DFT results

Sn$_2$GeSi$_5$ (space group Amm2, no. 38) / DFT-HSE06 / cell volume per atom: 23.7 Å³ per atom
Ca3MgZn2N2Sb2 (space group Pm), on the lattice of Ca3MgZn2N2As2 / vdW-DF3-opt1 / electronic density of states near the Fermi level (within about 0.2 eV): 0.121 states/eV per atom